Within HISS, In on the P site near the interface of Al2O3 on In-terminated InP(001) (1.1 Å into the InP from interface 2, the lower cation-terminated (001) face of InP against Al2O3, at a site bonded to 4 In) (remark: one site in one model; shallow levels aren't counted; includes a wider rearrangement of the stack) is found to have a q(E_F = E_VBM), InP of 4 e and a stable charge state at the CBM of InP of -1 e.